Calculated properties

crystal & symmetry & functional & result \\
\hline
monoclinic Pt$_3$PdY$_4$ & Pm & DFT-r2SCAN & nearest neighbours (Y–Pt) 2.86 Å; nearest neighbours (Pd–Pt) 2.87 Å; nearest neighbours (Y–Pd) 2.89 Å \\
Rb2NbSe3 & P-1 & r²SCAN+rVV10 & nearest neighbours (Nb–Se) 2.40 Å; nearest neighbours (Rb–Se) 3.46 Å \\
tetragonal RuNi$_4$Sc$_5$ & P4/mmm & DFT-r2SCAN & nearest neighbours (Sc–Ni) 2.72 Å; nearest neighbours (Sc–Ru) 2.73 Å \\
monoclinic Na$_2$MnAsO$_7$C & P2$_1$/m & r²SCAN+U & nearest neighbours (C–O) 1.25 Å; nearest neighbours (As–O) 1.67 Å; nearest neighbours (Mn–O) 1.93 Å; nearest neighbours (Na–O) 2.23 Å \\